Relaxed structures from a DFT study of the reaction OH* + phenol → OPh* + H2O (surface group's replacement) on hydroxylated bixbyite In2O3(111), with 3.4 bridging OH per nm²

They can include metastable forms and reference structures, such as a clean host or a free molecule. Learned potentials proposed many of the starting structures, and made any amorphous part.

A slab (C6H16In48O78), relaxed in r2SCAN+rVV10 with the first 49 atoms held:
148
Lattice="14.3236 0 0 -7.1618 12.4046 0 0 0 30" pbc="T T F"
H 4.276 0.312 6.001
H 11.913 3.546 6
H 5.291 8.563 6
H 0.086 6.326 6.257
H -1.729 9.163 6.256
H 1.632 9.319 6.257
O 4.125 0.157 6.938
O 12.12 3.493 6.937
O 5.232 8.755 6.94
O -0.043 6.332 7.211
O 1.694 9.202 7.21
O -1.659 9.272 7.21
O 3.449 5.996 7.622
O -3.696 6.416 7.621
O 0.241 12.394 7.621
O 8.838 3.029 7.812
O 5.363 3.233 7.812
O 7.277 6.14 7.812
O 10.528 0.13 7.859
O 2.008 3.218 7.858
O 8.942 9.052 7.859
In -1.904 5.331 8.169
In 3.492 8.091 8.17
In -1.595 11.385 8.169
In 3.666 1.933 8.328
In 7.031 1.986 8.265
In 10.812 2.209 8.328
In 9.084 5.096 8.264
In 5.364 5.319 8.264
In 7 8.26 8.328
In -0.003 8.269 8.389
In 1.7 5.216 8.525
In -3.497 8.32 8.525
In 1.79 11.269 8.525
In 0.347 2.245 8.673
In -5.394 10.978 8.673
In 5.04 11.583 8.672
O 1.87 0.644 8.817
O 12.826 1.298 8.816
O 6.782 10.46 8.818
O -0.257 4.351 9.133
O 3.517 10.007 9.134
O -3.268 10.448 9.133
O 5.279 0.783 9.196
O 11.002 4.181 9.196
O 5.198 7.437 9.195
O -1.653 7.294 9.305
O 1.667 7.327 9.305
O -0.021 10.185 9.306
O 7.332 2.23 10.335
O 5.46 4.94 10.324
O 8.726 5.183 10.339
O 3.477 2.356 10.515
O 7.454 8.205 10.523
O 10.544 1.831 10.556
O 1.941 4.892 10.686
O -3.909 8.267 10.685
O 1.957 11.649 10.713
O 0.297 2.03 10.839
O -5.56 11.14 10.837
O 5.259 11.648 10.846
In 2.056 0.875 11.147
In 5.4 1.305 11.188
In 12.548 1.348 11.155
In 10.498 4.028 11.211
In 5.572 7.069 11.204
In 6.89 10.181 11.159
In 0.007 4.153 11.306
In -3.584 10.327 11.305
In 3.573 10.333 11.328
In 7.164 4.113 11.368
In 8.765 1.179 11.543
In 3.818 4.23 11.452
In 1.79 6.942 11.458
In 8.906 6.972 11.461
In -2.061 7.389 11.454
In 0.268 10.481 11.461
O -0.286 6.265 11.775
O 1.894 9.031 11.798
O -1.608 9.531 11.765
O -1.919 3.394 11.928
O 5.2 9.041 11.939
O -3.272 12.388 11.926
O 6.862 0.077 12.103
O 10.843 5.912 12.132
O 3.767 6.42 12.111
O 5.591 3.044 12.377
O 8.887 3.259 12.401
O 6.999 6.015 12.374
O 1.646 1.003 13.287
O 12.694 0.953 13.291
O 7.213 10.476 13.286
O 0.279 3.972 13.483
O 3.321 4.086 13.456
O 9.029 7.462 13.463
O -3.895 10.18 13.459
O 3.606 10.673 13.507
O 9.072 0.74 13.647
O 1.494 7.005 13.817
O -1.87 7.626 13.791
O 0.342 10.27 13.762
In -0.337 6.06 13.958
In 2.092 9.114 14.003
In -1.782 9.683 13.951
In -1.662 3.09 14.084
In 5.386 9.419 14.103
In -3.734 12.354 14.076
In -7.13 12.398 14.2
In 7.149 0.053 14.25
In 3.509 6.065 14.31
In 10.658 6.337 14.328
In 10.955 0.204 14.448
In 5.202 3.19 14.446
In 7.284 6.283 14.449
In 8.759 9.283 14.448
In 8.953 2.946 14.488
In 1.89 2.954 14.47
O 3.83 8.12 14.714
O -1.884 11.624 14.727
O -1.983 5.08 14.787
O 7.011 2.142 14.895
O 10.916 2.317 14.937
O 8.956 5.041 14.898
O 5.468 5.242 14.895
O 3.659 1.848 15.037
O 6.932 8.295 15.037
O 5.59 11.412 15.343
O 0.043 1.953 15.391
O -5.459 11.417 15.38
O 2.184 4.804 15.704
O -4.089 8.133 15.697
H -0.102 1.965 16.343
H 5.423 11.391 16.292
H -5.399 11.55 16.332
O 3.031 12.048 16.379
H 3.11 9.422 16.538
H 2.419 4.739 16.634
H -4.274 7.962 16.626
C 2.12 9.861 16.601
C 2 11.281 16.571
C 0.707 11.82 16.81
H 7.772 0.494 16.911
H 1.154 7.972 16.897
C 1.014 9.049 16.854
C -0.248 9.6 17.074
C -0.378 10.985 17.083
H -1.1 8.964 17.285
H -1.342 11.434 17.285

A slab (C6H16In48O78), relaxed in r2SCAN+rVV10 with the first 49 atoms held:
148
Lattice="14.3236 0 0 -7.1618 12.4046 0 0 0 30" pbc="T T F"
H 4.276 0.312 6.001
H 11.913 3.546 6
H 5.291 8.563 6
H 0.086 6.326 6.257
H -1.729 9.163 6.256
H 1.632 9.319 6.257
O 4.125 0.157 6.938
O 12.12 3.493 6.937
O 5.232 8.755 6.94
O -0.043 6.332 7.211
O 1.694 9.202 7.21
O -1.659 9.272 7.21
O 3.449 5.996 7.622
O -3.696 6.416 7.621
O 0.241 12.394 7.621
O 8.838 3.029 7.812
O 5.363 3.233 7.812
O 7.277 6.14 7.812
O 10.528 0.13 7.859
O 2.008 3.218 7.858
O 8.942 9.052 7.859
In -1.904 5.331 8.169
In 3.492 8.091 8.17
In -1.595 11.385 8.169
In 3.666 1.933 8.328
In 7.031 1.986 8.265
In 10.812 2.209 8.328
In 9.084 5.096 8.264
In 5.364 5.319 8.264
In 7 8.26 8.328
In -0.003 8.269 8.389
In 1.7 5.216 8.525
In -3.497 8.32 8.525
In 1.79 11.269 8.525
In 0.347 2.245 8.673
In -5.394 10.978 8.673
In 5.04 11.583 8.672
O 1.87 0.644 8.817
O 12.826 1.298 8.816
O 6.782 10.46 8.818
O -0.257 4.351 9.133
O 3.517 10.007 9.134
O -3.268 10.448 9.133
O 5.279 0.783 9.196
O 11.002 4.181 9.196
O 5.198 7.437 9.195
O -1.653 7.294 9.305
O 1.667 7.327 9.305
O -0.021 10.185 9.306
O 7.318 2.248 10.327
O 5.454 4.944 10.326
O 8.722 5.207 10.331
O 10.549 1.841 10.532
O 3.479 2.346 10.523
O 7.448 8.216 10.525
O 1.941 4.883 10.689
O -3.91 8.275 10.687
O 1.961 11.646 10.698
O 0.294 2.023 10.845
O -5.561 11.141 10.846
O 5.256 11.646 10.849
In 2.059 0.874 11.165
In 5.411 1.291 11.2
In 12.541 1.347 11.157
In 10.501 4.046 11.207
In 5.563 7.072 11.206
In 6.885 10.185 11.166
In 0.004 4.142 11.311
In -3.584 10.332 11.306
In 3.568 10.328 11.324
In 7.163 4.133 11.368
In 8.758 1.198 11.476
In 3.82 4.221 11.459
In 1.791 6.929 11.459
In 8.901 6.985 11.463
In -2.059 7.388 11.451
In 0.273 10.484 11.459
O -0.29 6.253 11.775
O 1.9 9.018 11.794
O -1.611 9.528 11.758
O -1.929 3.387 11.942
O 5.194 9.042 11.946
O -3.263 12.384 11.947
O 6.872 0.064 12.118
O 10.844 5.927 12.133
O 3.767 6.414 12.123
O 5.598 3.044 12.374
O 8.889 3.314 12.383
O 6.996 6.032 12.377
O 12.664 0.943 13.296
O 1.655 0.984 13.308
O 7.192 10.479 13.307
O 9.117 0.832 13.5
O 0.272 3.948 13.489
O 3.329 4.07 13.463
O 9.027 7.48 13.464
O -3.884 10.197 13.481
O 3.593 10.661 13.515
O 0.362 10.236 13.741
O 1.491 6.973 13.815
O -1.86 7.624 13.804
In -1.777 9.687 13.928
In -0.345 6.033 13.954
In 2.095 9.073 14.005
In -1.681 3.06 14.102
In 5.368 9.408 14.108
In -3.678 12.342 14.108
In -7.149 12.401 14.203
In 7.288 0.019 14.296
In 3.509 6.047 14.326
In 10.655 6.344 14.327
In 10.872 0.191 14.42
In 5.232 3.165 14.448
In 1.898 2.933 14.467
In 8.961 2.952 14.462
In 7.284 6.286 14.452
In 8.756 9.292 14.463
O 3.818 8.115 14.731
O -2.001 5.057 14.777
O -1.793 11.599 14.78
O 7.046 2.117 14.881
O 8.961 5.045 14.893
O 5.477 5.227 14.895
O 3.679 1.834 15.04
O 10.903 2.265 15.019
O 6.923 8.3 15.045
O 0.032 1.94 15.397
O -5.485 11.409 15.398
O 5.484 11.47 15.37
O 2.187 4.775 15.71
O -4.102 8.126 15.695
O 1.908 11.957 15.796
H 0.307 9.851 16.067
H -0.11 1.946 16.349
H 5.49 11.301 16.318
H -5.41 11.528 16.351
H 2.421 4.714 16.64
H -4.23 7.983 16.637
C 1.251 9.784 16.594
C 2.105 10.911 16.59
H 0.871 7.812 17.349
C 1.548 8.66 17.37
C 3.212 10.878 17.463
H 3.805 11.783 17.56
C 2.685 8.622 18.158
C 3.497 9.753 18.217
H 2.926 7.742 18.74
H 4.361 9.758 18.873

A slab (C6H16In48O78), relaxed in r2SCAN+rVV10 with the first 49 atoms held:
148
Lattice="14.3236 0 0 -7.1618 12.4046 0 0 0 30" pbc="T T F"
H 4.276 0.312 6.001
H 11.913 3.546 6
H 5.291 8.563 6
H 0.086 6.326 6.257
H -1.729 9.163 6.256
H 1.632 9.319 6.257
O 4.125 0.157 6.938
O 12.12 3.493 6.937
O 5.232 8.755 6.94
O -0.043 6.332 7.211
O 1.694 9.202 7.21
O -1.659 9.272 7.21
O 3.449 5.996 7.622
O -3.697 6.417 7.621
O 0.241 12.394 7.621
O 8.838 3.029 7.812
O 5.363 3.233 7.812
O 7.277 6.14 7.812
O 10.528 0.131 7.859
O 2.008 3.218 7.858
O 8.942 9.053 7.859
In -1.904 5.331 8.169
In 3.492 8.091 8.17
In -1.595 11.385 8.169
In 3.666 1.933 8.328
In 7.031 1.986 8.265
In 10.812 2.209 8.328
In 9.084 5.096 8.264
In 5.364 5.319 8.264
In 7 8.26 8.328
In -0.003 8.269 8.389
In 1.7 5.216 8.525
In -3.497 8.32 8.525
In 1.79 11.269 8.525
In 0.347 2.245 8.673
In -5.394 10.978 8.673
In 5.04 11.583 8.672
O 1.87 0.644 8.817
O 12.826 1.298 8.816
O 6.782 10.46 8.818
O -0.257 4.351 9.133
O 3.517 10.007 9.134
O -3.268 10.448 9.133
O 5.279 0.783 9.196
O 11.002 4.181 9.196
O 5.197 7.437 9.195
O -1.653 7.294 9.305
O 1.667 7.327 9.305
O -0.021 10.185 9.306
O 7.321 2.248 10.326
O 5.46 4.94 10.322
O 8.723 5.208 10.332
O 10.551 1.842 10.528
O 3.475 2.344 10.517
O 7.452 8.214 10.524
O 1.934 4.88 10.686
O -3.905 8.279 10.69
O 1.963 11.643 10.699
O 0.29 2.023 10.847
O -5.56 11.137 10.848
O 5.257 11.646 10.85
In 2.052 0.872 11.162
In 5.408 1.29 11.197
In 12.538 1.346 11.163
In 10.503 4.05 11.207
In 5.567 7.066 11.201
In 6.887 10.186 11.159
In -0.001 4.143 11.315
In -3.578 10.33 11.315
In 3.569 10.331 11.326
In 7.165 4.13 11.369
In 3.818 4.218 11.444
In 8.765 1.199 11.469
In 1.787 6.928 11.457
In 8.906 6.986 11.463
In -2.056 7.395 11.458
In 0.276 10.48 11.465
O -0.292 6.255 11.782
O 1.902 9.019 11.799
O -1.604 9.531 11.777
O -1.933 3.386 11.948
O 5.196 9.04 11.928
O -3.271 12.386 11.939
O 6.876 0.063 12.106
O 10.846 5.93 12.135
O 3.766 6.404 12.103
O 5.595 3.042 12.367
O 8.893 3.316 12.383
O 6.996 6.031 12.378
O 12.645 0.94 13.305
O 1.638 0.978 13.306
O 7.179 10.481 13.311
O 3.321 4.056 13.446
O 9.126 0.831 13.491
O 0.264 3.95 13.495
O 9.027 7.482 13.465
O -3.879 10.195 13.492
O 3.611 10.652 13.528
O 1.498 6.966 13.81
O -1.86 7.629 13.813
O 0.374 10.24 13.771
In -0.347 6.04 13.967
In 2.101 9.061 14.007
In -1.75 9.694 13.964
In -1.692 3.057 14.108
In 5.386 9.389 14.081
In -3.698 12.344 14.096
In 7.153 12.402 14.21
In 7.273 0.054 14.271
In 3.513 6.026 14.3
In -3.667 6.351 14.331
In 5.22 3.162 14.439
In 10.851 0.178 14.452
In 1.887 2.932 14.464
In 8.963 2.957 14.464
In 7.284 6.282 14.452
In 8.762 9.291 14.469
O 3.855 8.078 14.679
O -1.807 11.637 14.741
O -2.006 5.056 14.779
O 7.04 2.139 14.869
O 8.964 5.05 14.897
O 5.477 5.219 14.889
O 3.665 1.835 15.04
O 10.893 2.257 15.036
O 6.931 8.298 15.051
O 0.022 1.94 15.401
O -5.506 11.408 15.401
O 5.458 11.491 15.421
O 2.197 4.769 15.707
O -4.105 8.125 15.711
O 1.8 12.027 15.831
H 3.381 9.947 16.314
H -0.12 1.953 16.353
H 5.536 11.419 16.379
H -5.426 11.529 16.353
C 1.462 10.919 16.48
H 2.451 4.688 16.63
H -4.282 7.947 16.64
C 2.341 9.824 16.595
C 0.16 10.76 16.998
H -0.526 11.599 16.957
C 1.905 8.599 17.115
H 2.61 7.777 17.16
C 0.595 8.437 17.538
C -0.264 9.539 17.494
H -1.284 9.441 17.849
H 0.251 7.483 17.916

A slab (C6H18In48O79), relaxed in r2SCAN+rVV10 with the first 49 atoms held:
151
Lattice="14.3236 0 0 -7.1618 12.4046 0 0 0 27.5" pbc="T T F"
H 4.276 0.312 6.001
H 11.913 3.546 6
H 5.291 8.563 6
H 0.086 6.326 6.257
H -1.729 9.163 6.256
H 1.632 9.319 6.257
O 4.125 0.157 6.938
O 12.12 3.493 6.937
O 5.232 8.755 6.94
O -0.043 6.332 7.211
O 1.694 9.202 7.21
O -1.659 9.272 7.21
O 3.449 5.996 7.621
O -3.697 6.417 7.621
O 0.241 12.394 7.621
O 8.838 3.029 7.812
O 5.363 3.233 7.812
O 7.277 6.14 7.812
O 10.528 0.131 7.859
O 2.008 3.218 7.858
O 8.942 9.053 7.859
In -1.904 5.331 8.169
In 3.492 8.091 8.17
In -1.595 11.385 8.169
In 3.666 1.933 8.328
In 7.031 1.986 8.265
In 10.812 2.209 8.328
In 9.084 5.096 8.264
In 5.364 5.319 8.264
In 7 8.26 8.328
In -0.003 8.269 8.389
In 1.7 5.216 8.525
In -3.497 8.32 8.525
In 1.79 11.269 8.525
In 0.347 2.245 8.673
In -5.394 10.978 8.673
In 5.04 11.583 8.672
O 1.87 0.644 8.817
O 12.826 1.298 8.816
O 6.782 10.46 8.818
O -0.257 4.351 9.133
O 3.517 10.007 9.134
O -3.268 10.448 9.133
O 5.279 0.783 9.196
O 11.002 4.181 9.196
O 5.197 7.437 9.195
O -1.653 7.294 9.305
O 1.667 7.327 9.305
O -0.021 10.185 9.306
O 7.32 2.251 10.322
O 5.458 4.936 10.32
O 8.721 5.208 10.328
O 10.555 1.844 10.526
O 3.477 2.34 10.521
O 7.447 8.218 10.522
O 1.931 4.879 10.689
O -3.905 8.282 10.689
O 1.964 11.641 10.696
O 0.293 2.027 10.85
O -5.558 11.136 10.852
O 5.255 11.648 10.852
In 2.053 0.87 11.166
In 5.406 1.289 11.197
In 12.542 1.349 11.158
In 10.506 4.052 11.205
In 5.564 7.072 11.201
In 6.885 10.188 11.164
In -0.003 4.149 11.324
In -3.574 10.328 11.323
In 3.568 10.328 11.325
In 7.162 4.132 11.363
In 3.818 4.217 11.441
In 8.903 6.987 11.45
In 8.763 1.198 11.452
In 1.782 6.923 11.461
In -2.059 7.396 11.46
In 0.275 10.479 11.464
O -0.301 6.256 11.794
O 1.902 9.016 11.79
O -1.603 9.529 11.787
O 5.194 9.044 11.939
O -3.27 12.383 11.949
O -1.931 3.385 11.95
O 6.874 0.066 12.1
O 10.841 5.931 12.131
O 3.769 6.4 12.098
O 5.607 3.035 12.372
O 8.892 3.321 12.374
O 6.989 6.029 12.372
O 12.653 0.946 13.305
O 1.645 0.982 13.312
O 7.177 10.486 13.315
O 3.33 4.05 13.442
O 9.016 7.487 13.443
O 9.134 0.833 13.466
O 0.265 3.962 13.513
O -3.867 10.191 13.513
O 3.6 10.654 13.533
O 1.506 6.949 13.789
O -1.887 7.631 13.82
O 0.384 10.255 13.754
In -0.359 6.06 13.993
In 2.115 9.048 13.999
In -1.731 9.693 13.983
In -1.69 3.062 14.11
In 5.373 9.395 14.102
In -3.685 12.34 14.108
In -0.002 0.001 14.216
In 7.289 0.04 14.261
In 3.53 6.021 14.29
In 10.641 6.354 14.325
In 10.862 0.186 14.423
In 8.967 2.963 14.443
In 5.234 3.15 14.44
In 7.28 6.287 14.442
In 1.894 2.933 14.461
In 8.748 9.292 14.457
O 3.855 8.068 14.686
O -2.026 5.051 14.774
O -1.791 11.64 14.769
O 7.062 2.123 14.893
O 8.956 5.05 14.896
O 5.487 5.206 14.891
O 3.675 1.833 15.046
O 10.888 2.254 15.046
O 6.922 8.295 15.049
O 0.023 1.94 15.405
O -5.504 11.414 15.405
O 5.455 11.488 15.411
O 2.242 4.744 15.738
O -4.233 8.073 15.748
O 1.814 12.019 15.839
O 1.77 9.568 16.247
H 1.687 10.613 16.196
H -0.114 1.942 16.359
H 5.506 11.373 16.366
H -5.434 11.532 16.359
H 8.903 0.19 16.608
H 2.629 4.587 16.605
H 1.668 7.026 16.595
H 9.738 7.803 16.601
C 0.653 8.915 16.674
C 0.731 7.528 16.799
H -0.613 10.654 16.841
C -0.546 9.577 16.941
C -0.395 6.804 17.176
H -0.326 5.725 17.26
C -1.662 8.837 17.327
C -1.596 7.454 17.438
H -2.595 9.354 17.513
H -2.473 6.882 17.714

A slab (C6H18In48O79), relaxed in r2SCAN+rVV10 with the first 49 atoms held:
151
Lattice="14.3236 0 0 -7.1618 12.4046 0 0 0 27.5" pbc="T T F"
H 4.276 0.312 6.001
H 11.913 3.546 6
H 5.291 8.563 6
H 0.086 6.326 6.257
H -1.729 9.163 6.256
H 1.632 9.319 6.257
O 4.125 0.157 6.938
O 12.12 3.493 6.937
O 5.232 8.755 6.94
O -0.043 6.332 7.211
O 1.694 9.202 7.21
O -1.659 9.272 7.21
O 3.449 5.996 7.621
O -3.697 6.417 7.621
O 0.241 12.394 7.621
O 8.838 3.029 7.812
O 5.363 3.233 7.812
O 7.277 6.14 7.812
O 10.528 0.131 7.859
O 2.008 3.218 7.858
O 8.942 9.053 7.859
In -1.904 5.331 8.169
In 3.492 8.091 8.17
In -1.595 11.385 8.169
In 3.666 1.933 8.328
In 7.031 1.986 8.265
In 10.812 2.209 8.328
In 9.084 5.096 8.264
In 5.364 5.319 8.264
In 7 8.26 8.328
In -0.003 8.269 8.389
In 1.7 5.216 8.525
In -3.497 8.32 8.525
In 1.79 11.269 8.525
In 0.347 2.245 8.673
In -5.394 10.978 8.673
In 5.04 11.583 8.672
O 1.87 0.644 8.817
O 12.826 1.298 8.816
O 6.782 10.46 8.818
O -0.257 4.351 9.133
O 3.517 10.007 9.134
O -3.268 10.448 9.133
O 5.279 0.783 9.196
O 11.002 4.181 9.196
O 5.197 7.437 9.195
O -1.653 7.294 9.305
O 1.667 7.327 9.305
O -0.021 10.185 9.306
O 7.317 2.254 10.323
O 5.457 4.942 10.324
O 8.724 5.213 10.331
O 10.553 1.844 10.526
O 3.478 2.344 10.523
O 7.448 8.218 10.526
O 1.937 4.879 10.687
O -3.906 8.28 10.689
O 1.962 11.641 10.696
O 0.292 2.021 10.848
O -5.56 11.14 10.848
O 5.253 11.648 10.852
In 2.055 0.872 11.168
In 5.406 1.293 11.197
In 12.539 1.346 11.16
In 10.506 4.052 11.206
In 5.563 7.074 11.205
In 6.884 10.189 11.164
In 0.002 4.14 11.314
In -3.579 10.332 11.313
In 3.564 10.327 11.331
In 7.164 4.138 11.365
In 8.76 1.199 11.454
In 3.82 4.22 11.451
In 1.79 6.925 11.458
In 8.904 6.99 11.462
In -2.055 7.395 11.454
In 0.275 10.482 11.464
O -0.289 6.253 11.778
O 1.893 9.014 11.799
O -1.605 9.53 11.77
O -1.931 3.384 11.949
O 5.194 9.047 11.938
O -3.267 12.386 11.947
O 6.87 0.065 12.103
O 10.85 5.931 12.133
O 3.766 6.403 12.108
O 5.607 3.04 12.375
O 8.892 3.323 12.373
O 6.994 6.035 12.378
O 12.656 0.942 13.307
O 1.647 0.979 13.314
O 7.184 10.485 13.312
O 9.126 0.833 13.467
O 0.269 3.946 13.495
O 3.332 4.058 13.453
O 9.031 7.483 13.462
O -3.876 10.197 13.49
O 3.59 10.657 13.531
O 1.495 6.952 13.832
O -1.856 7.629 13.808
O 0.373 10.257 13.764
In -0.353 6.033 13.955
In 2.093 9.048 14.015
In -1.751 9.695 13.952
In -1.686 3.055 14.11
In 5.376 9.404 14.103
In -3.682 12.34 14.108
In -7.16 12.4 14.219
In 7.284 0.031 14.27
In 3.525 6.027 14.315
In -3.667 6.35 14.327
In 10.861 0.187 14.422
In 8.966 2.961 14.442
In 5.236 3.155 14.445
In 1.897 2.929 14.463
In 7.285 6.288 14.453
In 8.762 9.293 14.466
O 3.854 8.081 14.669
O -2.008 5.052 14.776
O -1.794 11.621 14.774
O 7.06 2.118 14.896
O 8.964 5.048 14.891
O 5.488 5.21 14.897
O 3.68 1.832 15.043
O 10.891 2.259 15.037
O 6.935 8.301 15.043
O 0.025 1.938 15.403
O -5.494 11.407 15.405
O 5.461 11.471 15.406
O 2.212 4.746 15.728
O -4.102 8.121 15.7
O 1.881 12.041 15.838
O 1.738 9.591 16.238
H 1.787 10.637 16.184
H -0.114 1.949 16.356
H 5.502 11.306 16.355
H -5.416 11.519 16.358
H 8.939 0.21 16.605
H 2.543 4.619 16.623
H -4.229 7.973 16.641
H 1.847 7.092 16.883
C 2.536 9.091 17.229
C 2.499 7.722 17.478
H 3.372 10.987 17.791
C 3.367 9.919 17.979
C 3.313 7.185 18.463
H 3.291 6.117 18.649
C 4.173 9.366 18.97
C 4.156 7.999 19.212
H 4.814 10.013 19.557
H 4.791 7.572 19.977

A slab (C6H18In48O79), relaxed in r2SCAN+rVV10 with the first 49 atoms held:
151
Lattice="14.3236 0 0 -7.1618 12.4046 0 0 0 27.5" pbc="T T F"
H 4.276 0.312 6.001
H 11.913 3.546 6
H 5.291 8.563 6
H 0.086 6.326 6.257
H -1.729 9.163 6.256
H 1.632 9.319 6.257
O 4.125 0.157 6.938
O 12.12 3.493 6.937
O 5.232 8.755 6.94
O -0.043 6.332 7.211
O 1.694 9.202 7.21
O -1.659 9.272 7.21
O 3.449 5.996 7.621
O -3.697 6.417 7.621
O 0.241 12.394 7.621
O 8.838 3.029 7.812
O 5.363 3.233 7.812
O 7.277 6.14 7.812
O 10.528 0.131 7.859
O 2.008 3.218 7.858
O 8.942 9.053 7.859
In -1.904 5.331 8.169
In 3.492 8.091 8.17
In -1.595 11.385 8.169
In 3.666 1.933 8.328
In 7.031 1.986 8.265
In 10.812 2.209 8.328
In 9.084 5.096 8.264
In 5.364 5.319 8.264
In 7 8.26 8.328
In -0.003 8.269 8.389
In 1.7 5.216 8.525
In -3.497 8.32 8.525
In 1.79 11.269 8.525
In 0.347 2.245 8.673
In -5.394 10.978 8.673
In 5.04 11.583 8.672
O 1.87 0.644 8.817
O 12.826 1.298 8.816
O 6.782 10.46 8.818
O -0.257 4.351 9.133
O 3.517 10.007 9.134
O -3.268 10.448 9.133
O 5.279 0.783 9.196
O 11.002 4.181 9.196
O 5.197 7.437 9.195
O -1.653 7.294 9.305
O 1.667 7.327 9.305
O -0.021 10.185 9.306
O 7.315 2.244 10.328
O 5.446 4.945 10.327
O 8.72 5.213 10.328
O 10.55 1.845 10.525
O 3.479 2.341 10.525
O 7.448 8.216 10.524
O 1.942 4.882 10.687
O -3.906 8.278 10.691
O 1.961 11.643 10.692
O 0.287 2.021 10.848
O -5.56 11.136 10.847
O 5.261 11.647 10.849
In 2.057 0.87 11.167
In 5.417 1.279 11.208
In 12.532 1.345 11.167
In 10.502 4.052 11.204
In 5.561 7.07 11.206
In 6.886 10.183 11.171
In 0.001 4.14 11.309
In -3.581 10.331 11.314
In 3.574 10.329 11.311
In 7.157 4.135 11.36
In 8.761 1.196 11.463
In 3.816 4.214 11.462
In 1.785 6.924 11.455
In 8.901 6.988 11.464
In -2.058 7.393 11.455
In 0.267 10.487 11.458
O -0.295 6.253 11.773
O 1.888 9.022 11.773
O -1.604 9.528 11.778
O 5.193 9.034 11.948
O -3.261 12.379 11.946
O -1.935 3.388 11.951
O 6.885 0.05 12.138
O 10.843 5.93 12.136
O 3.762 6.421 12.133
O 5.6 3.04 12.374
O 8.885 3.334 12.37
O 6.994 6.031 12.375
O 1.649 0.97 13.3
O 12.62 0.952 13.318
O 7.174 10.483 13.313
O 9.146 0.867 13.47
O 0.274 3.96 13.479
O 3.323 4.067 13.463
O 9.022 7.486 13.466
O -3.883 10.195 13.492
O 3.603 10.649 13.482
O 1.488 6.977 13.808
O -1.864 7.618 13.812
O 0.371 10.204 13.808
In -0.349 6.031 13.954
In 2.107 9.081 13.955
In -1.769 9.686 13.958
In -1.668 3.051 14.102
In 5.36 9.407 14.117
In -3.679 12.338 14.111
In 14.315 0 14.212
In 7.334 0 14.335
In 3.496 6.047 14.33
In 10.651 6.346 14.328
In 8.932 2.96 14.435
In 5.226 3.161 14.446
In 7.279 6.287 14.449
In 10.834 0.146 14.464
In 1.89 2.925 14.466
In 8.748 9.298 14.47
O -2.005 5.043 14.788
O 3.783 8.134 14.775
O -1.784 11.611 14.771
O 7.043 2.115 14.889
O 8.957 5.047 14.893
O 5.468 5.23 14.889
O 3.675 1.832 15.035
O 6.912 8.296 15.042
O 10.874 2.297 15.075
O 0.041 1.938 15.352
O -5.504 11.408 15.401
O 5.455 11.465 15.387
O 2.173 4.776 15.703
O -4.113 8.12 15.7
O 1.936 11.904 15.69
H -0.114 1.996 16.307
H -5.46 11.544 16.354
H 5.483 11.465 16.351
H 10.992 1.833 16.544
H 2.389 4.707 16.637
H -4.23 7.983 16.644
H 1.939 12.113 16.629
H -2.102 3.674 17.22
O 11.189 1.232 17.348
C -1.521 2.954 17.789
C 12.335 1.64 17.925
H 0.047 4.336 18.236
C -0.307 3.319 18.362
C 13.085 0.718 18.663
H 5.537 12.116 18.79
C 0.449 2.398 19.08
C -0.031 1.1 19.233
H 1.394 2.687 19.522
H 0.54 0.376 19.804
